{"formula": "Bi2Sb2S3Te2Se", "sg": "Cm", "case": "atomically thin sheet, 1L", "xc": "RPBE+D3", "calculated bandgap [eV]": 0.85}